{"formula": "LaInHgS3", "sg": "Cmcm", "case": "+0.5% uniaxial strain along [100]", "xc": "HSE06", "calculated lowest direct bandgap [eV]": 1.553}
{"formula": "InCr4Te8", "sg": "F-43m", "case": "magnetic configuration: parallel", "xc": "MS-PBEl", "calculated Eg [eV]": 0.00}